First-principles data

With r2SCAN ΔSCF, we obtain for an In atom (with a share of the trapped electrons; neighbours O at 2.20, 2.22 and 2.24 Å; nearest metal Zn at 2.96 Å; 3.88 Å from the defect) at interstitial H (charge -1; as a hydroxyl; nearest metals Zn at 2.3 Å, Ga at 2.3 Å, In at 2.5 Å, Ga at 2.8 Å and In at 2.8 Å) in non-crystalline InGaZnO₄ formed by cooling at 3 kelvin per picosecond (remark: not checked against measurements; a learned potential made the glass; it may ionize in a larger cell; metals trap two of the electrons, and in HSE06 such forms are almost never as stable as charge +1; without the cell's charged background, about 0.2 eV higher per unit of positive charge) a core-level In 3d binding-energy shift (relative to its element's mean in the defect-free film) of -0.50 eV.